DFT results

gas-to-solid reaction forming one WSi$_{2}$(s) from W(C$_{6}$H$_{6}$)$_{2}$(g) and 2/3 Si$_{3}$H$_{8}$(g), with 2 C$_{6}$H$_{6}$(g) and 8/3 H$_{2}$(g) as by-products / RPBE//rev-vdW-DF2 (remark: this method missed its lab check, putting depositions too far uphill) / ΔE$_{elec}$ of reaction: -3.96 eV / reaction free energy at 200 °C with each gas at 1 bar: -5.63 eV / reaction free energy at 300 °C with each gas at 1 bar: -5.96 eV / reaction free energy at 400 °C with each gas at 1 bar: -6.29 eV
C-for-N substitution at the (21$\bar{3}$0) 180° domain wall of wurtzite-structure AlN, +2% biaxial basal-plane strain, IDB* whose step shifts kinks spaced 2½ cells apart, defect in charge state -1, 82 Å² of boundary per defect / r2SCAN on r2SCAN+rVV10 geometries (remark: not checked against measurements; uncorrected for its images' field, which can attract the wall) / trapping energy of the defect at the domain wall, positive if attractive: 0.013 eV / absolute value of the defect energy difference between the two domains: 0.000 eV
α-cristobalite SiO$_{2}$(101) with 4.9 Q³ silanols/nm², Cl atom (in C3H7Cl2HfO; bonded to Hf; accepting an H bond from O; one of 2 alike) of the adsorbed product of the step O-HfCl3* + iPrOH → O-HfCl2(OiPr)* + HCl (earlier: HfCl4 binds at O-H and loses Cl as HCl), 0.61 nm⁻² coverage / PBEsol ΔSCF on r2SCAN+rVV10 geometries (remark: not checked against measurements; the product may have lower forms) / chemical shift ΔE$_{b}$ of the chlorine 2p3/2 binding energy relative to chlorine bonded to hafnium in HfCl$_{4}$ vapour: -1.37 eV
the reaction CH2NH2* → CHNH2* + H* on Ru(0001) / rev-vdW-DF2 (remark: this method missed its lab check) / activation barrier relative to the adsorbed reactant: 0.31 eV
GaAs, silicon at the gallium position, tetrahedral T$_{d}$ center with net charge +1 / PBEsol at r2SCAN's lattice / average distance between the defect Si and its 4 neighbouring As atoms in a supercell of 64 lattice sites sampled at a single k-point: 2.402 Å
gaseous Ir(PF3)2, name: bis(trifluorophosphine)iridium / binary-encounter-Bethe (BEB) theory on Hartree-Fock orbitals with an ωB97M-V threshold (remark: not checked against measurements; Hartree-Fock's electronic state may differ from DFT's) / ionization rate constant K$_{iz}$ for Maxwellian electrons at T$_{e}$ = 2 eV: 4.1e-16 m³/s / ionization rate constant K$_{iz}$ for Maxwellian electrons at T$_{e}$ = 3 eV: 2.8e-15 m³/s / ionization rate constant K$_{iz}$ for Maxwellian electrons at T$_{e}$ = 5 eV: 1.7e-14 m³/s / ionization rate constant K$_{iz}$ for Maxwellian electrons at T$_{e}$ = 10 eV: 8.9e-14 m³/s
amorphous ternary oxide containing indium and gallium in a mole ratio of 1 to 2, O atom (bonded to 2 In and 1 Ga; 2.71 Å from the defect) at interstitial H (charge -1; as H on metal; nearest metals In at 1.8 Å, In at 2.0 Å, Ga at 2.8 Å, In at 3.0 Å and In at 3.6 Å) / r2SCAN (remark: such values missed their lab check; a learned potential made the glass; usually not the lowest form at this charge; includes a lasting rearrangement of the glass) / ¹⁷O quadrupole coupling constant (C_Q): 4.13 MHz / quadrupolar asymmetry: 0.38
amorphous phase of In-Ga-Zn-O with 2:3:1 cation stoichiometry, Ga atom (bonded to 5 O at 1.88 to 2.03 Å), quenched sample no. 1, free of defects / LAK on r2SCAN geometries (remark: such values missed their lab check; a learned potential made the glass; the sign means little, as η is near 1) / quadrupole interaction constant C_Q of the ⁷¹Ga nucleus: 11.0 MHz